La-Os-Al compound LaOsAl4 in Pmma / PET-OMat-S (machine-learned potential) / B0: 89 GPa
iron gallium silicide Fe2GaSi in P4/mmm / MACE-MPA-0 (machine-learned potential) / B0: 190 GPa
Ni-Ir compound NiIr7 in I4/mmm, on the lattice of NiCu7 / r2SCAN / B0: 880 GPa
Co3Sn2AgIn2 in R3m / PET-OMat-S (machine-learned potential) / B0: 69 GPa
AsGaCl6 in R-3 / r2SCAN / B0: 36 GPa
Ta-Mo compound Ta4Mo in R-3m / HSE06 / B0: 218 GPa
Ru-Cu-Ga compound Ru4CuGa5 in P4/mmm / r2SCAN / B0: 199 GPa
W-Pt compound W3Pt in Pm-3n / HSE06 / B0: 326 GPa
titanium nickel silicide TiNiSi2 in P4/mmm / PET-OMat-S (machine-learned potential) / B0: 144 GPa
BiAs3Te6 in P21/m / PET-MAD-S 1.6 (machine-learned potential) / B0: 13 GPa
SrTiP2O8 in P-3m1 / MACE-MPA-0+D3(BJ) (machine-learned potential) / B0: 78 GPa
KBa2O6I in Fm-3m / PBEsol / B0: 83 GPa